Calculated properties

perovskite BaZrO3 with 2 N for O and 1 O vacancy in 8 formula units, lowest arrangement found, stress-free, space group Pm, pseudocubic axes a ≤ b ≤ c; PBEsol (remark: not checked against measurements; functionals disagree on whether it's polar; its symmetry isn't settled; includes local shifts around the defects); mean polar displacement of Zr along a: 0.000 Å; mean polar displacement of Zr along b: 0.013 Å; mean polar displacement of Zr along c: 0.009 Å
Al/F co-doped SrZrO3 perovskite (1 Al replacing Zr and 1 F replacing O per 8 f.u.), lowest arrangement found, stress-free, space group P1, pseudocubic axes a ≤ b ≤ c; r2SCAN+rVV10 (remark: not checked against measurements; includes local shifts around the defects); mean polar displacement of Zr along a: 0.000 Å; mean polar displacement of Zr along b: 0.006 Å; mean polar displacement of Zr along c: 0.032 Å